Calculated properties

1. CoNi2Pd [P4/mmm], +2% biaxial strain in the (001) plane, other dimensions held: PBEsol net magnetic moment 0.8 μB/atom
2. Cu3AuSn6 [R-3m], -2% uniaxial strain along [0001]: PET-MAD-S 1.6 (machine-learned potential) volume 22 Å³/atom
3. Zn5MgS3Te3 [P3m1, No. 156], +1.5% uniaxial strain along [11-20]: HSE06@PBE calculated band gap 1.3 eV
4. Mn6PdFe2 [C2/m, No. 12], -0.8% biaxial strain in the (001) plane: r²SCAN (remark: not the ground state; doubtful) net magnetic moment 0.3 μB/atom
5. BiInSe2 [R3m, No. 160], +1.5% uniaxial strain along [1-100]: r2SCAN+rVV10 lattice constant c 23.30 Å, density 6.810 g/cm³, mean distance to the nearest neighbour 2.960 Å, shortest distance from Se to its first shell of neighbours 2.894 Å, longest distance from Se to its first shell of neighbours 3.043 Å, mean transverse strain -0.497 %
6. Hf2N [I41/amd, No. 141], +2.4% uniaxial strain along [110]: SCAN+rVV10 density of states within about 0.2 eV of the Fermi level 0.439 states/eV per atom
7. GaSnBO4 [Pnma, No. 62]: MACE-MPA-0 (machine-learned potential) bulk modulus 71 GPa
8. MgMn2O4 [Fd-3m], on the lattice of MgNi2O4: PBEsol net magnetic moment 0.6 μB/atom; vs lab value: unstrained MgMn2O4 (phase not stated): saturation moment per atom 0.029 μB (4.2 K, approximate)